First-principles data

crystal & symmetry & system & method & result \\
\hline
Cd₄HgS₄Te & No. 8 & (001) biaxial strain, ε = +0.8% & HSE06 & lattice constant a 14.24 Å; lattice constant b 4.304 Å; lattice constant c 10.41 Å; density 5.472 g/cm³; mean distance to the nearest neighbour 2.587 Å; shortest distance from S to its first shell of neighbours 2.554 Å \\
Ba₆NiCu & No. 163 & - & vdW-DF2 & formation energy -0.07 eV/atom \\
Mg2Cd2ZnS5 & Imm2 & - & PET-OMat-S (machine-learned potential) & shear modulus (Hill average) 20.83 GPa; Young's modulus (Hill average) 55.66 GPa; Poisson's ratio (Hill average) 0.336; longitudinal speed of sound in a polycrystal 4.903 km/s; transverse speed of sound in a polycrystal 2.439 km/s; elastic Debye temperature 283.8 K \\
Zn4SSe3 & Pmc21 & - & HSE06 & volume 22.3 Å³/atom \\
LaCoSiP & No. 129 & - & PBEsol & elastic constant C13 64.62 GPa; elastic constant C33 170.0 GPa; elastic constant C44 37.93 GPa; largest spin moment on one atom 0.374 μB; Poisson's ratio (Hill average) 0.280; longitudinal speed of sound in a polycrystal 5.394 km/s \\
Ni₃Pt₄Cu & No. 123 & - & r²SCAN & density of states within about 0.2 eV of the Fermi level 0.865 states/eV per atom; spin polarisation near the Fermi level -58.18 %; largest spin moment on one atom 1.014 μB \\
RhIn & No. 12 & - & r²SCAN & formation energy -0.38 eV/atom \\
NaLiMgZrSe₄ & No. 10 & under uniaxial strain of -1% in the [100] direction & CHGNet 0.3.0 (machine-learned potential) & energy relative to the unstrained cell 0.239 meV/atom; uniaxial stress, positive in tension -0.355 GPa \\